Computed values

[B3LYP-D4/C-PCM] first transition state in the aqueous cleavage of the Si-Si bond of SiH2(OH)-SiH3 (a cluster model of silicon) by OH⁻, 3 further explicit waters, etchant at 1 mol/L, associative path; at this point: Si-O forms: Si–Si_LG distance (LG: leaving group) = 2.341 Å, magnitude of the imaginary vibrational frequency = 56 cm-1, length of the forming Si–O bond = 2.665 Å, angle between the forming bond and the leaving-group bond = 72 degrees
[r²SCAN] an O vacancy near the interface of Al2O3 on Al0.25Ga0.75N(0001), 0.8 Å into the amorphous Al2O3 from interface 1, the Ga face, (0001), of Al0.25Ga0.75N against Al2O3, at a site bonded to 2 Al + 1 Ga (remark: one site in one model; a metastable level in HSE06; a nearby site is lower; a lower state of another sort isn't counted; a lower structure may be missing; the same calculation in HSE06 missed its lab check): Et − Ev (+2/+1), Al0.25Ga0.75N = 1.76 eV
[RPBE ΔSCF on r²SCAN+rVV10 geometries] bare TiSi2 (001) substrate (C54 phase), surface Ti atom (bonded to 7 Si, and to N of the adsorbate; level with the adsorbate-free surface's top heavy atom) beside intact adsorbed NH2, surface coverage 0.64 nm⁻² (remark: its lab check passed, but had no case like this; the thin slab distorts; the surface is metastable, as it has a lower form): ΔEB(Ti 2p3/2) relative to the substrate line = 0.56 eV
[r²SCAN ΔSCF on r²SCAN+rVV10 geometries] OH-terminated amorphous InGaZnO4 (6.9 OH nm⁻²), C atom (bonded to 3 H and C; one of 3 alike) of intact adsorbed AlEt3, surface coverage 0.86 nm⁻² (remark: its lab check passed, but had no case like this; one small patch, and a learned potential made the glass; the surface is metastable, as it has a lower form; at best metastable, as a reacted form is lower): C 1s core-electron binding energy (CEBE) from the adsorbate-free substrate's vacuum level on a scale anchored to one measured line = 289.07 eV
[r²SCAN] Al substituting for Mo at the coincidence interface of tetragonal MoSi2(110) with Ti-terminated TiN(111), substituting at the Mo site of greatest compression, areal density one solute per 0.71 nm², 4:9 cell matching, rotation angle 0.1°, TiN in-plane strains of 0.9% and 0.6% (remark: not checked against measurements; an idealized interface, with no sites tried inside the TiN): bulk-to-segregation-site energy difference for the solute, substitutional in bulk MoSi2 as reference (negative = exothermic segregation) = -0.44 eV
[r²SCAN] a-GaZnO (Ga:Zn = 2:1), O atom (neighbours Ga at 1.84 Å (which has 4 O), Ga at 1.86 Å (4 O), Zn at 1.91 Å (4 O)), melt-quench model no. 1, without defects (remark: not checked against measurements; a learned potential made the glass): O 1s XPS binding energy shift (initial-state approximation) referenced to the mean of all O sites in the defect-free film = 0.24 eV
[harmonic transition-state theory on optB88-vdW//rev-vdW-DF2] Al(CH3CH(CH2)CH3)Cl* → AlCl* + CH3CH(CH2)CH3* on the Al/Rh-terminated RhAl(110) surface (remark: the same calculation in rev-vdW-DF2 missed its lab check on barriers): log10(kf/s⁻¹) at 200 °C = 7.2, log10(kf/s⁻¹) at 300 °C = 8.1, log10(kf/s⁻¹) at 400 °C = 8.7, base-10 logarithm of the per-site reverse rate constant in s⁻¹ at 300 °C and unit coverages = 9.1
[r²SCAN + T-matrix] zinc-blende GeSi, Bi dopant on a Ge site, ordered structure, +1 charge state (remark: not checked against measurements; the real, disordered material conducts heat much less well): phonon frequency at the scattering resonance = 2.0 THz
[LAK on r²SCAN geometries] amorphous InGaZnO_x (In/Ga/Zn molar ratio 1/1/4), O atom (bonded to 1 Ga and 2 Zn; 3.98 Å from the defect) at an O vacancy holding one H (charge -1; as H on metal; the missing O was bonded to 1 In and 3 Zn; nearest metals Zn at 1.6 Å, Zn at 1.8 Å, In at 2.0 Å, Zn at 2.1 Å and Zn at 3.5 Å) (remark: such values missed their lab check; a learned potential made the glass; it may ionize in a larger cell; metals trap two of the electrons, and in HSE06 such forms are almost never as stable as charge +1): NQCC C_Q for ¹⁷O = 5.03 MHz
[r²SCAN] amorphous In-Ga-Zn oxide (In:Ga:Zn = 5:1:3), Zn atom (bonded to 4 O at 1.91 to 2.08 Å), defect-free, quenched sample 1 (remark: such values missed their lab check; a learned potential made the glass): nuclear quadrupole coupling constant C_Q of ⁶⁷Zn = 11.3 MHz, electric field gradient asymmetry parameter = 0.85
[HSE06-D3//r²SCAN+rVV10] GeH4 precursor or reactant on a fluorinated monoclinic HfO2(-111) surface with 18.3 fluorine atoms per nm², adsorbed without dissociation, 0.76/nm² (remark: not checked against measurements; the surface is metastable, as it has a lower form): energy of adsorption, negative when adsorption is favorable = -0.38 eV
[r²SCAN+rVV10] clean ruthenium (0001) surface, bis(cyclopentadienyl)ruthenium adsorbed on a full inhibitor layer of aniline (bound by aniline → C6H6N* + ½ H2; 1.9 per nm²), less one molecule per cell,, 1.57 nm² supercell: minimum interatomic distance between C of the adsorbed molecule and Ru of the substrate surface = 2.15 Å, closest-contact distance r_min from adsorbate Ru to surface Ru = 2.56 Å, elevation of the precursor's Ru above the highest non-hydrogen atom of the undisturbed layer = 0.1 Å, net Bader charge of the adsorbed molecule = -0.45 e